Formula	Space group	System	Theory	Result
Mg2B25	P-4n2	(100) surface, ending in half a plane of B over 2 B and B and, on the other side, ending in half a plane of B over Mg2B	r2SCAN	average surface formation energy 2.69 J m-2; mean surface stress (f_xx + f_yy)/2 (tension positive) 2.9 N/m
pyrite-type PdSb2	-	(111) slab, top layer 3 Sb, then 3 Sb	r2SCAN	work function Φ 4.6 eV